Calculated properties

ωB97X-D3(BJ) predicts that gaseous Cr(CO)5(PH3) (name: pentacarbonyl(phosphine)chromium) has a largest C-Cr-P angle of 179 degrees.
r2SCAN predicts that the chlorine interstitial in HfB$_2$ (P6/mmm) (another low site, Cl next to 1 B and 3 Hf, 1.28 Å from the nearest ideal B site) (remark: rough, from a coarse k-mesh) has a relaxation volume of 24.1 Å³.
RPBE//r2SCAN+rVV10 gives the ligand transfer F* + Ga(CH3)3 → CH3* + GaF(CH3)2, which hands CH3 to a top Sc atom (originally bonded to 5 F) on ScF3(100) at its fivefold site (1.62 nm² cell) (remark: not checked against measurements) an adsorption energy before reaction (negative if bound) of 0.06 eV, a reaction energy (from the separated reactants to the separated products) of 1.59 eV, a reaction energy (from the separated reactants to the adsorbed products, before desorption) of 1.10 eV and a desorption energy of the gaseous product of 0.49 eV.
r2SCAN gives an In atom (bonded to 5 O; 3.52 Å from the defect) at interstitial H (charge -1; as a hydroxyl; nearest metals Zn at 2.5 Å, Zn at 2.6 Å, Zn at 2.7 Å, Zn at 2.8 Å and Zn at 2.9 Å) in amorphous indium-zinc oxide (1:2 In:Zn) (remark: such values missed their lab check, which had only other elements; a learned potential made the glass; it may ionize in a larger cell; metals trap two of the electrons, and in HSE06 such forms are almost never as stable as charge +1; includes a lasting rearrangement of the glass) a quadrupole coupling C_Q of ¹¹⁵In of 170 MHz and a field-gradient asymmetry η of 0.66.
ωB97X-D3(BJ) predicts that the reactant complex of the gas-phase abstraction Ru(C6H6)(chd) + Br → Ru(cyclo[CH2CHCHCHCHCH])(C6H6) + HBr (doublet; chd: 1,3-cyclohexadiene) has a C-H distance (bond that the reaction breaks) of 1.10 Å, a C-H Mayer bond order (bond that the reaction breaks) of 0.93, a Br-H distance (bond that the reaction forms) of 3.29 Å and a Br-H Mayer bond order (bond that the reaction forms) of 0.00.
LAK on r2SCAN geometries predicts that ZnSe (F-43m) with a substitutional antimony concentration of 1.4×10²¹ cm⁻³ (6.25% of the selenium sublattice) (periodic array of neutral dopants, at the undoped r2SCAN lattice, no spin-orbit coupling) (remark: not checked against measurements; its carriers are neither clearly free nor bound; the valence band edge is ill-defined) has a calculated mean energy of the majority-spin impurity band in the gap (above the valence band edge) of 0.24 eV, a calculated bottom of the majority-spin impurity band in the gap (above the valence band edge) of -0.02 eV, a calculated top of the majority-spin impurity band in the gap (above the valence band edge) of 0.48 eV, a filling of the majority-spin impurity band in the gap of 94 %, a share on Sb of the majority-spin impurity band in the gap of 36 % and a share on Sb's neighbors of the majority-spin impurity band in the gap of 18 %.
r2SCAN gives an O atom (bonded to 2 In and 2 Zn; 3.63 Å from the defect) at an O vacancy (charge 0; the missing O was bonded to 1 In and 3 Zn; nearest metals In at 1.5 Å, Zn at 1.9 Å, Zn at 2.2 Å, Zn at 2.9 Å and Zn at 3.3 Å) in amorphous indium-zinc oxide (1:1 In:Zn) (remark: not checked against measurements; a learned potential made the glass; with the core hole its sign may differ) an initial-state O 1s binding-energy shift (relative to its element's mean in the defect-free film) of -0.27 eV and an initial-state O 1s binding-energy shift (relative to the same atom without the defect) of -0.05 eV.
DD-r2SCAN predicts that Re on Zn's site in wurtzite ZnO (P63mc) (net spin 2 μB at charge +3 and 3 μB at charge +2) (remark: from an extrapolated curve; such values missed their lab check) has a relaxation energy (charge +2, from the geometry of charge +3) of 1.48 eV and a Huang Rhys factor (charge +2, from the geometry of charge +3) of 49.
B3LYP-D4/C-PCM predicts that the first intermediate in the aqueous cleavage of the Si-N bond of SiF3-N(SiH3)2 (a cluster model of silicon nitride) by H3PO4 (2 further explicit waters, etchant at 1 mol/L, associative path; at this point: adduct) has a Si-N distance (bond to the leaving group) of 1.723 Å, a Si-O distance (new bond) of 1.749 Å and an angle between the new bond and the bond to the leaving group of 122 degrees.
r2SCAN+rVV10 gives the reaction La(tfac)2* + F* + Htfac(g) → La(tfac)3* + HF(g) (tfac = trifluoroacetylacetonate) at a top La atom (originally bonded to 9 F) on (0001) LaF$_3$ surface (1.33 nm² cell) (remark: not checked against measurements; a state may be metastable) a reaction energy of the ligand's uptake of 0.46 eV.
r2SCAN+rVV10 predicts that the etch step *OH + *OH → *O + H2O(g) (H2O forming from OH and a neighbouring OH; once the site has reacted with 2 HF) on bare m-WO$_3$(001) surface (1.08 nm² cell) (remark: not checked against measurements; the initial surface may have a lower form) has an activation barrier of 0.88 eV and a reverse barrier (from the adsorbed products) of 1.15 eV.
r2SCAN gives V on W's site in amorphous W4N (mean over sites) (remark: not checked against measurements; a learned potential made the glass) a substitution energy (against bulk V and bulk W) of -0.66 eV.